| Compound | Symmetry | Case | Theory | Remark | Result |
|---|---|---|---|---|---|
| MnFe2Pt | I-4m2, tetragonal | - | RPA@PBEsol | not the ground state; doubtful: it includes the strain energy of another functional's geometry | formation energy from the elements 0.0 eV/atom |
| Au2AgSn4 | R-3m, rhombohedral | - | AM05 | - | calculated band gap 0.0 eV |
| Pb2GeHgTe4 | Cmmm, orthorhombic | - | LDA | - | N(E) within ~0.2 eV of E_F 0.357 states/eV per atom |
| Ca2AgSbS4 | Cmmm, orthorhombic | - | HSE06 | - | calculated band gap 0.9 eV |
| BaLi4As2 | R-3m | - | r2SCAN+rVV10 | - | formation energy from the elements -1.0 eV/atom |
| ilmenite CdSnO3 | R-3 | +1.2% uniaxial strain along [1-100] | r²SCAN | - | conduction-band effective mass 0.20 m_e |
| gamma-WO3 | - | (010) in-plane biaxial strain of +1.5% | PBEsol | - | longest W–X distance (X = first-shell neighbor) 2.119 Å; relative change in the (010) interplanar spacing -0.245 % |
| ordered Sc2In0.5Ga0.5N | P-6m2, hexagonal | - | PBEsol | - | lowest zone-center optical phonon frequency (negative if imaginary) 71.58 cm⁻¹ |